Formula, Space group, System, Method, Remark, Result
F6 Pd1 Zn2, P-31m, "neutral native Pd interstitial, 27-atom supercell, referenced to the pure elements", r²SCAN, "doubtful: a missing or small moment may come from starting with too little spin, or none", formation energy 1.22 eV
Hg1 Se1(100) slab, Pmn2_1, film thickness 3.9 Å, PET-OMAD-S (machine-learned potential), -, surface energy 0.06 J/m2
Co1 Hf1 Si2(001) slab, Cmcm, film thickness 5.8 Å, r²SCAN, -, mean distance to the nearest neighbour 2.357 Å; distance between the film's outermost nuclei 4.113 Å; shortest distance between two atoms 2.179 Å
normal spinel NiAl2O4, -, "As replacing Al, 6.25% As doping", r²SCAN, -, lattice constant a 8.128 Å; mean distance from the doped site to its 6 nearest neighbours 2.132 Å; change in volume per atom 2.253 %
Sr2AlNbO6, Fm-3m, "In substituting for Sr, 1 in 8", DD-r2SCANH, doubtful, calculated widest gap near the Fermi level 2.062 eV
Ag5In, R3m, -, r²SCAN, doubtful, density of states within about 0.4 eV of the Fermi level 0.237 states/eV per atom
LaCrSe3, Pnma, "(010) surface, 7.9 Å film", r²SCAN, -, calculated band gap 0.28 eV
Ag2 Al4 Ga1(11-20) slab, R-3m, film thickness 7.5 Å, r²SCAN, -, calculated band gap 0.00 eV
Ag1 F4 Sb1, P4/mmm, -, PBEsol, -, volume 14.4 Å³/atom
Cu1 Rh2 Se4, I4_1/amd, -, PBEsol, -, density of states within about 0.4 eV of the Fermi level 0.444 states/eV per atom
Mg2 S2 Se1 Zn1, Cmc2_1, -, LDA, -, volume 21.8 Å³/atom
Cr1 Ti1 V4, C2/m, -, r²SCAN, -, lattice constant a 4.262 Å; lattice constant b 4.120 Å; lattice constant c 9.245 Å; density 6.216 g/cm³; mean distance to the nearest neighbour 2.524 Å; β of the conventional cell 91.99 °
Ag2 Au1 S4 V1(100) slab, I-42m, film thickness 5.5 Å, HSEsol+SOC, doubtful: this k-mesh is coarse for a metal, electron affinity 4.60 eV
Mg3WRh4, I4/mmm, -, MACE-MPA-0 (machine-learned potential), -, bulk modulus 145 GPa
Al8 Pt1, I4/mmm, "Ir replacing Pt, 1/8 substitution", r2SCAN+rVV10, -, substitution energy 0.06 eV
Cu1 Pt1 Zr4, P4/mmm, -, PBEsol, -, elastic constant C33 156.2 GPa; elastic constant C44 70.52 GPa; Poisson's ratio (Hill average) 0.332; longitudinal speed of sound in a polycrystal 4.698 km/s; transverse speed of sound in a polycrystal 2.356 km/s; elastic Debye temperature 294.0 K